DFT results

| Compound | Case | Functional | Result |
|---|---|---|---|
| gaseous VO(OiPr)2⁺ | singlet, cation of: diisopropoxooxovanadium | ωB97X-D3(BJ) | shortest V-O distance (center to ligand) 1.539 Å; longest V-O distance (center to ligand) 1.689 Å; smallest O-V-O angle 113 degrees; largest O-V-O angle 114 degrees |
| gaseous VO(OtBu)3 | - | PBE0-D3(BJ) | shortest V-O distance (centre to ligand) 1.570 Å; longest V-O distance (centre to ligand) 1.752 Å; intrinsic atomic orbital charge on the central V 1.49 e; Bader charge on the central V 2.28 e |